model 2 of the a-HfO$_2$/a-SiO$_2$ interface with a nearby O vacancy and added N, 1.0 Å deep in a-HfO$_2$, measured from interface 1 / HISS (remark: one site in one model; a lower structure may be missing; includes a wider rearrangement of the stack; an unsure charge correction; not checked against measurements) / binding energy (positive if bound) relative to a free N atom (Fermi level at the VBM of amorphous HfO2) 8.55 eV